DFT results

When Mo2S3Se3Ta in Cm is calculated with vdW-DF2, the electronic DOS in a window of about ±0.4 eV centered on the Fermi energy is 0.358 states/eV per atom.
When a BiFO2Pb(100) slab in P21/m (12.3-Å-thick slab) is calculated with MS-B86bl (remark: doubtful: it includes the strain energy of another functional's geometry), the specific surface energy is 0.21 J/m2.